Simulation summary

SevenNet-l3i5 (machine-learned potential) run on Ba3Pb5O8 in I4mm finished: heat of formation = -1.58 eV/atom
MACE-MPA-0 (machine-learned potential) run on Co4PtGe4 in I4/mmm (remark: without LO-TO splitting) finished: highest phonon wavenumber at q = 0 (without LO–TO splitting) = 230 1/cm
DFT (r2SCAN) run on TiMo2Si2C5 in P3m1 finished: calculated density = 4.987 g/cc, mean nearest-neighbour (NN) spacing = 1.947 Å, lattice parameter a = 3.165 Å, c lattice constant = 13.67 Å, average nearest-neighbor distance at the 4-coordinate Ti site = 2.020 Å
DFT (PBEsol) run on ScRhAuSn in I-4m2 finished: heat of formation = -0.66 eV/atom